Calculated properties

| Crystal | Space group | Method | net magnetization [μB/atom] |
|---|---|---|---|
| Mo2H3 | P-3m1 | PBE | 0.00 |